Calculated properties

chalcopyrite MgSiAs2 (I-42d) / GGA-PBEsol / electron effective mass 0.34 mₑ
CdSn$_{2}$ZnO$_{4}$ (P4/nmm) / r2SCAN+D3(BJ) (remark: doubtful) / electron effective mass 0.45 mₑ